First-principles data

Within DFT-LDA, the (100) surface of Al2Cu in C2/m (4.0 Å film) is found to have a vacuum work function of 4.44 eV.
Ta₄Nb₂CN₅ in Pm, No. 6 was studied in DFT (PBE), where its unit cell dimension a equals 5.235 angstrom, its b-axis length equals 2.923 angstrom and its c lattice constant equals 9.138 angstrom.
An isolated sheet of InTaS₂Se₂ in Pm, No. 6 (3L) was studied in HSE06 hybrid DFT (remark: doubtful), where its E_vac − E_CBM equals 5.54 eV.
Within revTPSS, NiPt₃Si₄ in Pm, No. 6 is found to have a computed E_gap of 0.00 eV.